CsCu4Sn2 (space group R-3m, #166) | r2SCAN+rVV10 | mass per unit volume 6.73 g/cc | energy above the lowest-energy combination of other phases 88 meV/atom | atomization energy per atom 3.52 eV atom⁻¹ | electronic density of states at the Fermi level N(EF) 0.26 per eV per atom
MgZn3TeS3 (space group P3m1, #156) | r2SCAN+rVV10 | mass per unit volume 4.14 g/cc | energy above the lowest-energy combination of other phases 74 meV/atom | atomization energy per atom 3.30 eV atom⁻¹
Ta3CrC4 (space group R-3m, #166) | r2SCAN | mass per unit volume 12.53 g/cc | energy above the lowest-energy combination of other phases 19 meV/atom | atomization energy per atom 7.69 eV atom⁻¹ | electronic density of states at the Fermi level N(EF) 0.31 per eV per atom
TlGa5O8F2 (space group C2/m, #12) | rev-vdW-DF2 | mass per unit volume 6.42 g/cc | energy above the lowest-energy combination of other phases 73 meV/atom
KNaLa2O4 (space group Pmma) | r2SCAN | mass per unit volume 4.73 g/cc | energy above the lowest-energy combination of other phases 64 meV/atom | atomization energy per atom 5.46 eV atom⁻¹
MgVRuIr (space group Pmma) | r2SCAN | mass per unit volume 10.85 g/cc | atomization energy per atom 5.39 eV atom⁻¹ | electronic density of states at the Fermi level N(EF) 0.216 per eV per atom
Ru2GaGe (space group P4/mmm) | r2SCAN | mass per unit volume 10.60 g/cc | energy above the lowest-energy combination of other phases 8 meV/atom | atomization energy per atom 5.12 eV atom⁻¹ | electronic density of states at the Fermi level N(EF) 0.47 per eV per atom
cobalt oxyhydroxide (CoO(OH)) (space group P63mc, #186), NM calculation | r2SCAN+rVV10 | mass per unit volume 5.02 g/cc | atomization energy per atom 4.54 eV atom⁻¹; vs experiment: CoO(OH) (R-3m): density = 4.72 g/cm³
Cd6Si2As5Cl5 (space group C2, #5) | r2SCAN | mass per unit volume 4.62 g/cc | energy above the lowest-energy combination of other phases 26 meV/atom | atomization energy per atom 2.70 eV atom⁻¹
LiCaAlN2 (space group P21/c, #14) | r2SCAN | mass per unit volume 2.98 g/cc | energy above the lowest-energy combination of other phases 23 meV/atom | atomization energy per atom 4.57 eV atom⁻¹
MgPt5Ag2 (space group P4/mmm) | r2SCAN | mass per unit volume 16.06 g/cc | energy above the lowest-energy combination of other phases 68 meV/atom | atomization energy per atom 4.75 eV atom⁻¹ | electronic density of states at the Fermi level N(EF) 0.83 per eV per atom
Rh3Pt2Ga2 (space group Ibam, #72) | r2SCAN | mass per unit volume 13.60 g/cc | energy above the lowest-energy combination of other phases 103 meV/atom | atomization energy per atom 5.13 eV atom⁻¹ | electronic density of states at the Fermi level N(EF) 0.89 per eV per atom